formula & case & method & remark & change in formation energy at a hydrostatic volume change of -1.5% (charge 0) [meV] & change in formation energy at a hydrostatic volume change of +1.5% (charge 0) [meV] & change in formation energy at -2% biaxial strain in the (001) plane (charge 0) [meV] & change in formation energy at +2% biaxial strain in the (001) plane (charge 0) [meV] & change in formation energy at -1% strain under uniaxial stress along [100] in the most favourable orientation (charge 0) [meV] & change in formation energy at +1% strain under uniaxial stress along [100] in the most favourable orientation (charge 0) [meV] \\
\hline
2H-aluminum nitride & Hf$_{Al}$–V$_{N}$, most stable geometry for each charge state & HSE06 hybrid DFT & not checked against measurements & 114 & -118 & 262 & -312 & 30 & -94 \\